{"formula": "SrScSb", "sg": "I4/mmm", "case": "Hf substituting for Sc, 1 in 10", "xc": "HISS", "density of states within about 0.4 eV of the Fermi level [states/eV per atom]": 0.676}
{"formula": "trigonal Hf5ZrC6", "sg": "P-3m1", "xc": "rMS-RPBEl", "density of states within about 0.4 eV of the Fermi level [states/eV per atom]": 0.142}
{"formula": "hexagonal Y5Ge3", "sg": "P63/mcm", "case": "neutral interstitial yttrium, 32-atom host supercell", "xc": "DFT (PBEsol)", "density of states within about 0.4 eV of the Fermi level [states/eV per atom]": 0.776}
{"formula": "orthorhombic La2Ni3RhGe4", "sg": "C222", "case": "bismuth substituting for germanium (site 1 of 3), sublattice concentration 1/12", "xc": "GAM", "density of states within about 0.4 eV of the Fermi level [states/eV per atom]": 0.708}
{"formula": "Pd9Ag2Sn", "sg": "P4/mmm", "case": "neutral Sn-on-Ag antisite, 24-atom cell", "xc": "r2SCAN-L", "density of states within about 0.4 eV of the Fermi level [states/eV per atom]": 0.785}
{"formula": "Ag3Cu", "sg": "P4/nmm", "case": "neutral Cu vacancy, 32-atom cell", "xc": "DFT-LDA", "density of states within about 0.4 eV of the Fermi level [states/eV per atom]": 0.284}
{"formula": "monoclinic Fe3PtPd3Ni5", "sg": "Pm", "case": "neutral antisite nickel on the palladium sublattice (next to 4 Fe, 3 Ni, 3 Pd and 2 Pt), 24-atom host supercell", "xc": "HSE06 hybrid DFT", "density of states within about 0.4 eV of the Fermi level [states/eV per atom]": 0.265, "spin polarisation near the Fermi level [%]": -32.20, "net spin moment of the cell [μB]": 33.09, "largest spin moment on one atom [μB]": 3.636}
{"formula": "D022 NbPd3", "sg": "I4/mmm", "case": "yttrium substituting for niobium, sublattice concentration 1/9", "xc": "DFT (PBEsol)", "density of states within about 0.4 eV of the Fermi level [states/eV per atom]": 0.476}
{"formula": "orthorhombic Ti3ZnN", "sg": "Cmcm", "case": "carbon substituting for nitrogen, sublattice concentration 1/6", "xc": "r2SCAN meta-GGA", "density of states within about 0.4 eV of the Fermi level [states/eV per atom]": 0.655}
{"formula": "G-phase MnAl12", "case": "gold substituting for aluminum, x_Au = 4.17%", "xc": "HSE06 hybrid DFT", "density of states within about 0.4 eV of the Fermi level [states/eV per atom]": 0.257}
{"formula": "hexagonal IrAl3", "sg": "P63/mmc", "case": "hafnium substituting for iridium, x_Hf = 25%", "xc": "r2SCAN meta-GGA", "density of states within about 0.4 eV of the Fermi level [states/eV per atom]": 0.295}
{"formula": "CuGa5", "sg": "I4/mcm", "xc": "r2SCAN meta-GGA", "density of states within about 0.4 eV of the Fermi level [states/eV per atom]": 0.294}
{"formula": "CoAl4", "sg": "I4/mmm", "xc": "mBEEF", "density of states within about 0.4 eV of the Fermi level [states/eV per atom]": 0.408}
{"formula": "Ti4HfGe3", "sg": "I4/mcm", "xc": "DFT (PBEsol)", "density of states within about 0.4 eV of the Fermi level [states/eV per atom]": 0.870}
{"formula": "orthorhombic Sc3FeC3", "sg": "Cmcm", "case": "neutral scandium vacancy defect (site 2 of 2), 28-atom host supercell", "xc": "HSE06 hybrid DFT", "density of states within about 0.4 eV of the Fermi level [states/eV per atom]": 0.265, "spin polarisation near the Fermi level [%]": 21.69, "net spin moment of the cell [μB]": 6.927, "largest spin moment on one atom [μB]": 1.781}
{"formula": "orthorhombic BaCa2Au2", "sg": "Cmc21", "xc": "r2SCAN+D4+SOC", "density of states within about 0.4 eV of the Fermi level [states/eV per atom]": 0.657}